- otherwise clean GaN(10-10) surface, reaction Cl* + H* → HCl(g) (recombinative desorption) at two top atoms that face each other across a trough (Ga-Cl and N-H), in-plane supercell area 1.32 nm²: r2SCAN+rVV10 (remark: not checked against measurements) ΔE_rxn (separated products) 2.87 eV
- ring ligand loss from adsorbed Mo(cyclo[CCHCHCHCH]) to give Mo* and cyclo[CCHCHCHCH]* on the Si termination of Mo5Si3(110): rev-vdW-DF2 (remark: this method puts whole depositions too far uphill) energy change of the surface reaction, each species adsorbed on its own 1.70 eV
- bare Pt(111) facet, reaction Ti(NMe2)4 → Ti(NMe2)3* + NMe2* (dissociative adsorption), in-plane supercell area 1.07 nm²: rev-vdW-DF2//r2SCAN+rVV10 (remark: not checked against measurements; its electronic state is in doubt; other bonds change too) energy of the product relative to the separated reactants -2.24 eV
- α-AlF3(01-12) at its fivefold site, ligand transfer F* + SiCl4 → Cl* + SiFCl3, which hands Cl to a top Al atom (originally bonded to 5 F; already with 1 Cl in place of as many F), 1.92 nm² cell: RPBE//r2SCAN+rVV10 (remark: not checked against measurements; other bonds change too; the ligand ends on another atom) ΔEr from the lowest-energy bound state found to the separated products -0.03 eV
- CH3CH2CH2C(ads) → CH3CH2CHC(ads) + H(ads) on CoSi2(110) with mixed Co/Si termination: rev-vdW-DF2 (remark: not checked against measurements) energy change of the surface reaction, each species adsorbed on its own 0.40 eV
- HCHO(ads) → HCO(ads) + H(ads) on RuAl(110) with mixed Al/Ru termination: r2SCAN+rVV10//rev-vdW-DF2 (remark: not checked against measurements; the slab's lower magnetic state isn't used) energy change of the surface reaction, each species adsorbed on its own -0.65 eV
- the reaction CO* → C* + O* on Al/Cu-terminated η2-CuAl(001) (axes b < c < a): optB88-vdW//rev-vdW-DF2 (remark: not checked against measurements) energy change of the surface reaction, each species adsorbed on its own -1.06 eV
- Si(100)-(2×1):F with one F per dimer atom, etch step (*Si)2(*SiF)SiF + F2(g) → (*Si)2SiF2 + *SiF2 (F2 breaking the Si-Si dimer bond; doped with As; As in place of a subsurface Si, two bonds from the site), A_cell = 1.18 nm²: r2SCAN+rVV10 (remark: not checked against measurements; a state is metallic, and so sensitive to the k-mesh; for very heavy doping, and the dopant's effect is uncertain by about 0.1 eV) E(product) − E(separated reactants) -8.42 eV
- α-cristobalite SiO2(101) with a single-silanol density of 4.9 nm⁻², reaction O-H* + O-SiH2(NEt2)* → (O)2SiH2* + HNEt2 (later ligand exchange; following O-H* + SiH2(NEt2)2 → O-SiH2(NEt2)* + HNEt2; the grafted Si is bonded to one O of the surface), A_cell = 1.63 nm²: HSE06-D3(BJ)//r2SCAN+rVV10 with a ωB97M-V cluster correction (remark: not checked against measurements) reaction energy to the separated products 0.23 eV, reaction energy to the bound products, pre-desorption -0.05 eV, ΔE for desorption of the volatile product 0.28 eV
- amorphous Si3N4 substrate covered with NH2 at 4.3 per nm² and NH at 4.3 per nm², etch step (*N)3SiF + HCl(g) → (*N)2SiClF + *NH (HCl breaking the Si-N back bond), 1.16 nm² slab cell, reaction at the Si with starting bonds of 1.61 Å to F and 1.74, 1.74 and 1.75 Å to N, of which the 1.74 Å one is cleaved: r2SCAN+rVV10 (remark: not checked against measurements; its edge-sharing tetrahedra may be unusually reactive; one patch of a glass that a learned potential made; one site of one small amorphous model; the surface is metastable, as it has a lower form) E(product) − E(separated reactants) -0.51 eV
- decomposition of surface-bound HCHO to surface-bound CH2 and O on Ir(111) with 7.8 coadsorbed CO per nm², slab cell with a surface area of 1.03 nm²: RPBE//rev-vdW-DF2 (remark: not checked against measurements; the layer rearranges into a higher form than its reference, and a lower one may exist) energy change of the surface reaction, each species adsorbed on its own 0.27 eV
- surface reaction N2H4(ads) + Br(ads) → NH2NH(ads) + HBr(ads) on Mo(321) bearing 6.3 preadsorbed Br per nm², slab cell with a surface area of 1.11 nm²: RPBE//rev-vdW-DF2 (remark: not checked against measurements) energy change of the surface reaction, each species adsorbed on its own 0.87 eV
- the reaction Al(CH3CH(CH2)CH3)3Cl* → Al(CH3CH(CH2)CH3)3* + Cl* on Al-terminated NiAl(100): rev-vdW-DF2 (remark: this method puts whole depositions too far uphill) energy change of the surface reaction, each species adsorbed on its own -0.32 eV
- reaction TiBr* → Ti* + Br* on Al-terminated Al3Ti(110) precovered with 5.7 Al(CH3) per nm², slab cell with a surface area of 1.4 nm²: optB88-vdW//rev-vdW-DF2 (remark: this method puts whole depositions too far uphill; the layer rearranges into a lower form than its reference; an adsorbed state may be short-lived; the layer has a lower arrangement that the search missed; the search may have missed a lower arrangement of the layer) energy change of the surface reaction, each species adsorbed on its own 0.55 eV
- borosilicate glass with four B to 15 Si (modelled as Si30B8O72), reaction Si-O + NH3 → Si-NH2 + H-O of one molecule with one Si-O bond, at one 1.61 Å bond picked as typical, with the attacked Si bonded to 4 O, and the leaving O to 2 Si at an angle of 153° to the bond: rev-vdW-DF2 on r2SCAN+rVV10 geometries (remark: the same calculation in r2SCAN+rVV10 missed its lab check on reaction energies; the glass is a bond-switching model) ΔEr with respect to the isolated gas molecule and the empty glass host (exothermic if < 0) 0.94 eV
- the reaction BH2OC(CH3)(CHC(CH3)(O))* → BHOC(CH3)(CHC(CH3)(O))* + H* on Rh(100): optB88-vdW//rev-vdW-DF2 (remark: not checked against measurements; a lower, chelated state may have been missed; a bond is so stretched that an adsorbate may be little more than its pieces) energy change of the surface reaction, each species adsorbed on its own -0.22 eV